A nitrogen self-interstitial in w-AlN (charge +1, spin 1, about Cs symmetry, nucleus: Al with 4 N at 1.90 to 1.91 Å, 2.77 Å from the atom with the most spin) was studied in HSE06 hybrid DFT (remark: the isotropic part lacks core polarization), where its isotropic ²⁷Al HFCC equals -2.29 MHz and its ²⁷Al dipolar hyperfine coupling b (A∥ = a_iso + 2b) equals 0.55 MHz.

Within r2SCAN on HSE06 geometries, a complex of a fluorine atom occupying an oxygen lattice site and an oxygen vacancy in α-Al2O3 (R-3c) (charge 0, spin 1/2, about C1 symmetry, nucleus: Al with 4 O at 1.84 to 1.97 Å and 1 F at 2.07 Å, 2.62 Å from the atom with the most spin) (remark: the isotropic part lacks core polarization) is found to have an isotropic ²⁷Al HFCC of 697 MHz and a ²⁷Al dipolar hyperfine coupling b (A∥ = a_iso + 2b) of 25.3 MHz.